First-principles data

am-In2O3, O atom (neighbours In at 2.16 Å (which has 5 O), In at 2.17 Å (5 O), In at 2.21 Å (5 O), In at 2.22 Å (6 O)), defect-free, quenched sample 6, 1 eV broadening, energy scale calibrated to ZnO's measured peak | LAK with a full core hole on r²SCAN geometries (remark: not checked against measurements; a learned potential made the glass) | absolute height of the 1st of 4 peaks in the oxygen K-edge absorption spectrum: 1.23 Mb | absolute height of the 2nd of 4 peaks in the oxygen K-edge absorption spectrum: 0.75 Mb | O K-edge XAS peak height (absolute cross section, 3rd of 4 peaks): 0.61 Mb | σ_peak (O K-edge, peak 4 of 4): 0.34 Mb
gas-phase dissociative electron attachment e⁻ + SiCl3(iPr-amd) → SiCl3 + iPr-amd⁻, iPr-amd: N,N'-diisopropylacetamidinato | ωB97M-V//ωB97X-D3(BJ) (remark: not checked against measurements) | 0 K thermochemical threshold energy: 2.47 eV
amorphous oxide with a metal composition of In:Ga:Zn = 1:3:6, O atom (bonded to 1 In, 1 Ga and 1 Zn; 2.91 Å from the defect) at an O vacancy holding two H (charge +2; as one H on metal and a hydroxyl; the missing O was bonded to 2 Ga and 1 Zn; nearest metals Ga at 1.8 Å, Ga at 1.9 Å, Zn at 2.6 Å, Zn at 3.2 Å and Ga at 3.4 Å) | r2SCAN meta-GGA (remark: not checked against measurements; a learned potential made the glass; without the cell's charged background, about 0.2 eV higher per unit of positive charge; with the core hole its sign may differ) | initial-state ΔBE(O 1s) vs. the O mean in the defect-free film: -0.01 eV | ΔE_B(O 1s, initial state) with respect to the same site in the defect-free cell: 0.18 eV
amorphous In-Ga-Zn oxide (In:Ga:Zn = 1:1:2), O atom (neighbours Zn at 1.91 Å (which has 4 O), Zn at 2.05 Å (5 O), In at 2.16 Å (5 O), In at 2.42 Å (5 O); 2.99 Å from the defect) at an O vacancy holding two H (charge 0; as two H on metals; the missing O was bonded to 2 In and 2 Zn; nearest metals Zn at 1.8 Å, In at 2.2 Å, In at 2.4 Å, Zn at 2.6 Å and Ga at 3.3 Å) | LAK on r²SCAN geometries (remark: such values missed their lab check; a learned potential made the glass) | ¹⁷O quadrupolar coupling constant C_Q: 1.01 MHz | EFG asymmetry parameter η: 0.64
anatase (TiO2), Cu_Ti, net spin 4 μB at charge +1 and 3 μB at charge 0 | HSE06 hybrid DFT (remark: the same atoms are lower as another defect; from an extrapolated curve; such values missed their lab check) | ΔE_rel at q = +1, initial geometry q = 0: 1.08 eV | Huang–Rhys factor for lattice relaxation after the charge-state change 0 → +1, evaluated in charge state +1: 26
substitutional Zr on the Si site near the interface of orthorhombic Hf0.5Zr0.5O2(100) on amorphous SiO2, 1.5 Å into the amorphous SiO2 from interface 1, at a site bonded to 4 O | HISS (remark: one site in one model; the same calculation in HSE06 missed its lab check) | E_t − E_V (0/-1, o-Hf0.5Zr0.5O2): 6.01 eV
(0001) face of beta-Si3N4 bearing 6.0 NH2 and 6.0 NH species per square nanometre, N atom (in a molecule with no bond to the surface; bonded to 2 H and C; accepting an H bond from N, donating 2 H bonds to N) of intact adsorbed (3-aminopropyl)triethoxysilane, coverage 0.67 per nm² | r²SCAN on r²SCAN+rVV10 geometries | Bader charge on N in the ground state: -1.23 e | net Bader charge of the core-ionized nitrogen atom, core-hole charge included: -1.24 e | gain in QTAIM electron population of the adsorbate due to the core hole (exaggerates the charge transfer): 0.14
monoclinic HfO2 [P21/c], Ca on Hf's site next to N on O's site, charge +2, spin 1/2, on the O site with 3 Hf at a mean 2.08 Å, about C1 symmetry, nucleus: N with 2 O at 1.35 to 1.36 Å, 2 Hf at 2.38 to 2.60 Å and 1 Ca at 2.49 Å, part of the defect and with the most spin | r²SCAN on HSE06 geometries (remark: in a test radical the isotropic part was over 25% off the all-electron value) | isotropic ¹⁴N hfcc: 56.0 MHz | nitrogen-14 anisotropic hyperfine parameter (A∥ − a)/2: 38.6 MHz